Relaxed structures from a DFT study of P at the coincidence interface of Cu(111) with C-terminated 3C-SiC(-1-1-1)

They can include metastable forms and reference structures, such as a clean host or a free molecule. Learned potentials proposed many of the starting structures, and made any amorphous part.

A slab (C36Cu90PSi36, net moment 8.8 μB), relaxed in r2SCAN with the first 31 atoms held:
163
Lattice="8.8487 2.1895 0 -6.3205 6.5684 0 0 0 35.66" pbc="T T F"
C 0.001 0 13.914
C 5.888 1.47 13.917
C -2.095 2.189 13.915
C 0.859 2.925 13.917
C 3.794 3.649 13.915
C -1.263 5.109 13.92
C 1.683 5.848 13.915
C 4.634 6.553 13.917
C -3.376 7.29 13.915
Si -0.4 1.71 14.564
Si 2.542 2.425 14.586
Si 5.479 3.177 14.586
Si -2.523 3.885 14.578
Si 0.427 4.629 14.578
Si 3.36 5.345 14.586
Si -4.638 6.062 14.564
Si -1.692 6.812 14.578
Si 1.25 7.555 14.564
Cu 0.001 0 16.609
Cu 1.297 2.202 16.744
Cu 6.296 2.211 16.744
Cu 3.789 6.535 16.744
Cu -1.202 2.198 16.786
Cu 3.759 2.184 16.779
Cu 2.542 4.412 16.779
Cu 5.08 4.352 16.779
Cu -3.814 6.511 16.786
Cu 1.227 6.617 16.786
Cu -2.509 4.326 16.877
Cu 0.038 4.421 16.877
Cu -1.317 6.58 16.877
C 0.001 0 6.5
C 2.951 0.73 6.5
C -2.106 2.189 6.5
C 0.844 2.919 6.5
C 3.794 3.649 6.5
C -4.212 4.379 6.5
C -1.263 5.108 6.501
C 1.687 5.838 6.5
C -0.42 8.027 6.5
Si -0.42 1.703 6.936
Si 2.529 2.433 6.936
Si 5.479 3.162 6.936
Si -2.526 3.892 6.937
Si 0.423 4.622 6.936
Si 3.373 5.352 6.936
Si -4.633 6.082 6.936
Si -1.684 6.811 6.937
Si 1.265 7.541 6.936
C -0.42 1.703 8.88
C 2.529 2.433 8.88
C 5.478 3.161 8.88
C -2.526 3.891 8.881
C 0.423 4.623 8.881
C 3.373 5.352 8.88
C -4.633 6.082 8.88
C -1.685 6.811 8.881
C 1.265 7.541 8.88
Si 1.265 1.216 9.495
Si 4.213 1.946 9.496
Si 7.165 2.676 9.495
Si -0.84 3.406 9.497
Si 2.109 4.137 9.496
Si 5.059 4.864 9.496
Si -2.948 5.593 9.497
Si 0 6.326 9.497
Si 2.951 7.055 9.495
C 1.265 1.216 11.39
C 4.211 1.945 11.392
C 7.165 2.676 11.39
C -0.837 3.407 11.393
C 2.109 4.139 11.392
C 5.061 4.863 11.392
C -2.949 5.591 11.393
C -0.001 6.328 11.393
C 2.951 7.055 11.39
Si 0.001 0 12.015
Si 5.897 1.464 12.023
Si -2.1 2.19 12.023
Si 0.85 2.92 12.023
Si 3.794 3.649 12.023
Si -1.262 5.109 12.028
Si 1.684 5.843 12.022
Si 4.634 6.563 12.023
Si -3.372 7.293 12.023
Cu 0.016 1.45 18.831
Cu -5.07 5.826 18.832
Cu 1.261 8.045 18.831
Cu 2.54 1.446 18.872
Cu 5.058 1.479 18.89
Cu -1.252 3.644 18.901
Cu 1.282 3.634 18.889
Cu 3.792 3.647 18.887
Cu 6.323 3.662 18.872
Cu -2.536 5.825 18.902
Cu -0.004 5.849 18.902
Cu 2.513 5.833 18.872
Cu 5.037 5.827 18.889
Cu 1.262 0.72 20.913
Cu -2.535 2.919 20.947
Cu 0.008 2.906 20.937
Cu 2.536 2.908 20.949
Cu 5.054 2.924 20.949
Cu 7.585 2.919 20.914
Cu -3.808 5.101 20.936
Cu 1.262 5.097 20.947
Cu 3.78 5.099 20.948
Cu -2.525 7.295 20.947
Cu 0.001 7.304 20.939
Cu 2.519 7.296 20.913
Cu -1.266 5.104 20.959
Cu -1.27 2.181 22.991
Cu 1.263 2.175 22.996
Cu 3.789 2.179 23.017
Cu 6.318 2.188 22.996
Cu -2.542 4.373 23.005
Cu -0.006 4.363 23.006
Cu 2.521 4.366 23.016
Cu 5.05 4.372 23.015
Cu -3.799 6.559 22.993
Cu -1.264 6.564 23.007
Cu 1.258 6.559 22.992
Cu 3.778 6.556 22.995
Cu 2.522 8.749 22.98
Cu -0.008 1.449 25.048
Cu -5.064 5.823 25.048
Cu 1.252 8.014 25.049
Cu 2.514 1.442 25.076
Cu 5.048 1.449 25.073
Cu -1.278 3.635 25.066
Cu 1.255 3.634 25.074
Cu 3.783 3.638 25.084
Cu 6.318 3.635 25.075
Cu -2.535 5.831 25.066
Cu -0.006 5.822 25.067
Cu 2.516 5.832 25.075
Cu 5.044 5.826 25.072
Cu 1.236 0.704 27.115
Cu -2.533 2.889 27.135
Cu -0.013 2.919 27.116
Cu 2.51 2.893 27.135
Cu 5.055 2.903 27.134
Cu 7.588 2.893 27.114
Cu -3.789 5.084 27.116
Cu -1.275 5.091 27.122
Cu 1.26 5.106 27.135
Cu 3.775 5.103 27.134
Cu -2.556 7.28 27.135
Cu -0.026 7.273 27.117
Cu 2.518 7.301 27.115
Cu 1.247 2.15 29.183
Cu -1.253 2.154 29.181
Cu 3.794 2.17 29.165
Cu 6.327 2.177 29.181
Cu -2.532 4.343 29.162
Cu 2.508 4.347 29.165
Cu -0.002 4.375 29.162
Cu 5.035 4.375 29.165
Cu -3.83 6.537 29.181
Cu -1.295 6.551 29.163
Cu 1.252 6.577 29.181
Cu 3.762 6.567 29.182
P 2.513 8.742 29.177

A slab (C36Cu90PSi36, net moment 5.9 μB), relaxed in r2SCAN with the first 31 atoms held:
163
Lattice="8.8487 2.1895 0 -6.3205 6.5684 0 0 0 35.66" pbc="T T F"
C 0.001 0 13.914
C 5.888 1.47 13.917
C -2.095 2.189 13.915
C 0.859 2.925 13.917
C 3.794 3.649 13.915
C -1.263 5.109 13.92
C 1.683 5.848 13.915
C 4.634 6.553 13.917
C -3.376 7.29 13.915
Si -0.4 1.71 14.564
Si 2.542 2.425 14.586
Si 5.479 3.177 14.586
Si -2.523 3.885 14.578
Si 0.427 4.629 14.578
Si 3.36 5.345 14.586
Si -4.638 6.062 14.564
Si -1.692 6.812 14.578
Si 1.25 7.555 14.564
Cu 0.001 0 16.609
Cu 1.297 2.202 16.744
Cu 6.296 2.211 16.744
Cu 3.789 6.535 16.744
Cu -1.202 2.198 16.786
Cu 3.759 2.184 16.779
Cu 2.542 4.412 16.779
Cu 5.08 4.352 16.779
Cu -3.814 6.511 16.786
Cu 1.227 6.617 16.786
Cu -2.509 4.326 16.877
Cu 0.038 4.421 16.877
Cu -1.317 6.58 16.877
P -0.42 1.703 5.129
C -0.042 0.175 6.375
C -1.933 2.14 6.375
C 0.714 2.795 6.375
C 2.952 0.73 6.459
C 3.795 3.645 6.483
C -4.209 4.382 6.484
C -1.263 5.111 6.46
C 1.683 5.84 6.484
C -0.421 8.027 6.459
Si 2.481 2.421 6.881
Si 5.527 3.173 6.881
Si -2.491 3.857 6.882
Si 0.408 4.575 6.882
Si 3.373 5.352 6.929
Si -4.668 6.119 6.881
Si -1.685 6.812 6.905
Si 1.278 7.59 6.881
Si -0.42 1.704 7.355
C 2.514 2.433 8.841
C 5.492 3.168 8.841
C -2.518 3.879 8.842
C 0.422 4.609 8.842
C -4.646 6.09 8.841
C 1.272 7.555 8.841
C 3.373 5.352 8.87
C -1.685 6.812 8.85
C -0.42 1.704 9.114
Si 4.212 1.953 9.459
Si 2.106 4.135 9.48
Si 5.063 4.864 9.48
Si -2.954 5.589 9.46
Si 0.007 6.324 9.46
Si 2.95 7.059 9.478
Si 1.299 1.207 9.554
Si 7.139 2.651 9.554
Si -0.848 3.441 9.556
C 1.283 1.211 11.424
C 4.211 1.946 11.37
C 7.152 2.664 11.424
C -0.841 3.425 11.426
C 2.108 4.138 11.38
C 5.062 4.862 11.38
C -2.95 5.591 11.371
C -0.001 6.328 11.371
C 2.95 7.057 11.379
Si -2.104 2.192 12.031
Si 0.853 2.924 12.031
Si 3.794 3.648 12.015
Si -1.266 5.121 12.032
Si 1.682 5.844 12.014
Si 4.635 6.564 12.015
Si -3.36 7.29 12.027
Si -0.432 8.024 12.027
Si 2.531 8.753 12.024
Cu 0.018 1.45 18.832
Cu -5.07 5.825 18.832
Cu 1.262 8.044 18.833
Cu 2.539 1.444 18.872
Cu 5.059 1.477 18.89
Cu -1.25 3.642 18.9
Cu 1.282 3.634 18.889
Cu 3.792 3.646 18.888
Cu 6.326 3.661 18.872
Cu -2.536 5.824 18.9
Cu -0.002 5.848 18.901
Cu 2.514 5.834 18.872
Cu 5.038 5.826 18.889
Cu 1.259 0.716 20.918
Cu -2.533 2.914 20.945
Cu 0.007 2.903 20.937
Cu 2.533 2.903 20.946
Cu 5.057 2.921 20.947
Cu 7.588 2.914 20.919
Cu -3.807 5.1 20.936
Cu 1.263 5.099 20.947
Cu 3.78 5.1 20.946
Cu -2.529 7.291 20.945
Cu 0.001 7.302 20.939
Cu 2.521 7.296 20.918
Cu -1.266 5.101 20.952
Cu -1.268 2.175 22.996
Cu 1.259 2.172 22.999
Cu 3.79 2.177 23.007
Cu 6.32 2.181 23
Cu -2.539 4.368 22.999
Cu -0.006 4.365 22.998
Cu 2.519 4.364 23.006
Cu 5.049 4.371 23.007
Cu -3.804 6.556 22.997
Cu -1.268 6.56 22.999
Cu 1.26 6.561 22.996
Cu 3.78 6.559 22.999
Cu 2.521 8.746 23
Cu -0.009 1.442 25.074
Cu 2.514 1.442 25.064
Cu 5.049 1.444 25.064
Cu -1.273 3.633 25.058
Cu 1.251 3.634 25.064
Cu 3.783 3.635 25.064
Cu 6.317 3.632 25.063
Cu -5.068 5.826 25.073
Cu -2.54 5.825 25.058
Cu -0.009 5.827 25.058
Cu 2.518 5.831 25.063
Cu 5.048 5.827 25.063
Cu 1.258 8.016 25.074
Cu -2.542 2.895 27.109
Cu -0.014 2.889 27.12
Cu 2.516 2.896 27.112
Cu 5.046 2.902 27.111
Cu -3.811 5.093 27.121
Cu -1.276 5.087 27.108
Cu 1.254 5.09 27.109
Cu 3.776 5.09 27.112
Cu -2.543 7.28 27.109
Cu -0.004 7.282 27.121
Cu 1.233 0.697 27.156
Cu 7.592 2.887 27.157
Cu 2.516 7.301 27.157
Cu -1.289 2.191 29.132
Cu 1.262 2.191 29.133
Cu 6.282 2.166 29.132
Cu -3.78 6.546 29.132
Cu 1.237 6.525 29.132
Cu 3.793 6.527 29.133
Cu 3.77 2.169 29.159
Cu -2.544 4.364 29.16
Cu -0.017 4.352 29.16
Cu 2.519 4.366 29.16
Cu 5.047 4.35 29.16
Cu -1.27 6.546 29.16
